{"formula": "Ge:Hf0.5Zr0.5O2, tetragonal P42/nmc, 6.25% cation-site substitution with 1.56% O-site vacancies that are not charge-compensated", "case": "unstressed, disorder represented by a single Hf15Zr15Ge2O63 quasirandom cell", "xc": "DFT-PBEsol", "remark": "the same calculation in r2SCAN+rVV10 missed its lab check; functionals disagree widely", "orientationally averaged static dielectric constant, clamped cell": 48.3, "smallest principal value of ε_r^S (static)": 21.4, "middle principal static relative permittivity at fixed strain": 47.4, "highest principal static relative permittivity at constant strain": 76.1}
{"formula": "amorphous Al2SiO5", "case": "reaction Al-O + HF → Al-F + H-O of one molecule with one Al-O bond, at one 1.75 Å bond picked as typical, with the attacked Al bonded to 4 O, and the leaving O to 3 Al at angles of 93° and 146° to the bond", "xc": "r2SCAN on r2SCAN+rVV10 geometries", "remark": "not checked against measurements; a learned potential made the glass; the search is unsure in glasses with a metal", "reactant complex energy with respect to the isolated molecule and the empty glass [eV]": -0.48}
{"formula": "gas-phase reaction Ru(C6H6)(dmbd) → Ru(dmbd) + C6H6", "case": "dmbd: 2,3-dimethylbutadiene", "xc": "ωB97M-V//PBE0-D3(BJ)", "remark": "not checked against measurements; unsure, as CCSD(T) disagrees", "BDE_298 [kJ/mol]": 296.2, "reaction Gibbs free energy at 298 K and 1 bar [kJ/mol]": 242, "reaction Gibbs free energy at 500 K and 1 bar [kJ/mol]": 205, "reaction Gibbs free energy at 700 K and 1 bar [kJ/mol]": 169}
{"formula": "the reaction CH3CCCCH2* → CH3CC* + CH2C* on Al/Rh-terminated RhAl(110)", "xc": "harmonic transition-state theory on optB88-vdW//rev-vdW-DF2", "remark": "the same calculation in rev-vdW-DF2 missed its lab check on barriers", "log10 k_fwd (s⁻¹) at 200 °C": 0.0, "log10 k_fwd (s⁻¹) at 300 °C": 2.4, "log10 k_fwd (s⁻¹) at 400 °C": 4.1, "log10 of the site-normalized backward rate constant in s⁻¹ at unit coverages, 300 °C": 4.5}
{"formula": "I⁻ production by DEA to gas-phase MnI(CO)5 with Mn(CO)5 as the neutral fragment", "xc": "r2SCAN-D4//ωB97X-D3(BJ)", "remark": "not checked against measurements", "thermochemical threshold at 0 K [eV]": -0.83}
{"formula": "am-InGaZnO4", "case": "O atom (bonded to 2 In and 2 Ga; to 2 In and 1 Ga without the defect; 3.55 Å from the defect) at interstitial H (charge +1; as a hydroxyl; nearest metals Ga at 2.5 Å, In at 2.7 Å, In at 2.8 Å, Ga at 3.1 Å and In at 3.1 Å)", "xc": "HSE06 on r2SCAN geometries", "remark": "such values missed their lab check; a learned potential made the glass", "C_Q (e²qQ/h) of ¹⁷O [MHz]": 4.08}
{"formula": "zirconium substituting for gallium at the 180-degree domain wall on (10-10) in wurtzite GaN", "case": "IDB* zigzag inversion boundary, net charge +1 on the defect, defect density on the wall 1 per 99 Å², wall moving as a whole flat front", "xc": "r2SCAN on r2SCAN+rVV10 geometries", "remark": "not checked against measurements; uncorrected for its images' field, which can attract the wall", "energy barrier for the DW to step through the point defect, easy direction of motion [eV]": 2.979, "migration barrier for the domain-wall step through the defect, harder direction [eV]": 2.983, "overall DW propagation barrier across the defect site (easier direction) [eV]": 3.490, "overall barrier to wall passage through the defect, higher-barrier direction [eV]": 3.532}
{"formula": "carbon-doped oxide (SiCOH) with one CH3 for every three Si (amorphous Si30C10O55H30 model)", "case": "reaction Si-O + HF → Si-F + H-O of one molecule with one Si-O bond, representative scissile bond of 1.6 Å, attacked Si center 4-fold coordinated by O, departing O 2-fold by Si with a bond angle of 164°", "xc": "r2SCAN+rVV10", "remark": "the glass is a bond-switching model", "ZPE correction to the energy of the reactant complex (relative to the isolated molecule and pristine glass) [eV]": 0.08, "ZPE(products) − ZPE(free reactant molecule) − ZPE(empty glass) [eV]": 0.11}
{"formula": "two H sitting in one O vacancy of amorphous In-Ga-Zn oxide having In:Ga:Zn = 3:1:1", "case": "mean value over the sites", "xc": "HSE06 (relaxed in HSE06) + transition-state theory with r2SCAN prefactors", "remark": "a learned potential made the glass; not checked against measurements", "log10(k/s⁻¹) of the lowest-barrier metal-to-metal H hop at 100 °C, q = 0": 5.0, "log10(k/s⁻¹) of the lowest-barrier metal-to-metal H hop at 250 °C, q = 0": 7.3, "log10(k/s⁻¹) of the lowest-barrier metal-to-metal H hop at 400 °C, q = 0": 8.6}
{"formula": "Σ5 (310)[001] symmetric tilt grain boundary in C11b WSi2", "xc": "DFT-PBEsol", "remark": "not checked against measurements", "excess energy of the grain boundary per unit area [J m⁻²]": 1.461}
{"formula": "rearranged form of bare β-Ga2O3(010), after adsorbing 10.2 HF per nm²", "case": "removal of one surface atom as H2O(g), 1.37 nm² cell", "xc": "HSE06//r2SCAN+rVV10", "remark": "not checked against measurements; a rebuilt layer, which a real surface needn't reach; an upper bound", "lowest-energy removal cost among the sites examined, any ligands taken off the surface [eV]": 1.16}
{"formula": "gaseous SiPh", "case": "name: phenylsilicon", "xc": "binary-encounter-Bethe (BEB) theory on Hartree-Fock orbitals with an ωB97M-V threshold", "remark": "not checked against measurements", "electron-impact TICS at 8 eV [Å²]": 0.440, "electron-impact TICS at 10 eV [Å²]": 1.09, "electron-impact TICS at 12 eV [Å²]": 2.46, "electron-impact TICS at 15 eV [Å²]": 4.41, "electron-impact TICS at 20 eV [Å²]": 7.74, "electron-impact TICS at 30 eV [Å²]": 12.4}
{"formula": "thermal ALD of IrAl on Al/Ir-terminated IrAl(110) from Ir(Me-amd)(CO)2, then Al(N(CH3)2)3, then H2", "case": "doses: 10 Pa for 2 s then 100 Pa for 10 s then 100 Pa for 10 s, with 5 s purges, Me-amd: N,N'-dimethylacetamidinate", "xc": "a mean-field microkinetic model on optB88-vdW//rev-vdW-DF2 (worse than guessing on published processes)", "remark": "this model missed its lab check; growth from the precursor alone may be false; the precursor already loosens a ligand as it lands; the model has no sink for the precursor's carbon, so any that stays limits growth; no growth of IrAl, with solid Al2O3 favoured; that may be false, as this functional puts deposition too far uphill; not yet steady", "net Al deposition per ALD cycle at 100 °C [atoms/nm²]": 0.00, "net Ir deposition per ALD cycle at 100 °C [atoms/nm²]": 0.11}
{"formula": "clean Si(001)-2×1, calculated in a cell of four dimers", "case": "neutral C atom on Si's site, 1.18 nm² surface cell", "xc": "r2SCAN+rVV10", "mean length of the C atom's bonds to the host (in the top atomic layer) [Å]": 1.85, "mean length of the C atom's bonds to the host (in the second atomic layer) [Å]": 1.98, "mean length of the C atom's bonds to the host (in the third atomic layer (between the dimer rows)) [Å]": 2.02, "mean length of the C atom's bonds to the host (in the third atomic layer (under a dimer row)) [Å]": 1.96, "mean length of the C atom's bonds to the host (in the fourth atomic layer (between the dimer rows)) [Å]": 2.03, "mean length of the C atom's bonds to the host (in the fourth atomic layer (under a dimer row)) [Å]": 1.98}
{"formula": "Ru(chd) adsorbed on Al-terminated RuAl(100)", "case": "chd: 1,3-cyclohexadiene", "xc": "rev-vdW-DF2", "remark": "this method missed its lab check", "E_f [reference phases: Ru(s), CH4(g), H2(g)] [eV]": 5.42}
{"formula": "elementary step CH3C(O)NC* + * → CH3CO* + CN* on Ru(0001)", "xc": "r2SCAN+rVV10//rev-vdW-DF2", "remark": "not checked against measurements", "ΔE_rxn (species adsorbed separately) [eV]": 0.03}